At the PBEsol level, Y2TaNbO8 in P2 shows a volume of 12.1 Å^3/atom.
At the PET-OMat-S (machine-learned potential) level, a (10-11) slab of cobalt molybdenum silicide (Co6MoSi6) in P6/mmm, no. 191 (11.0 Å film) shows an E_surf of 1.98 J/m2.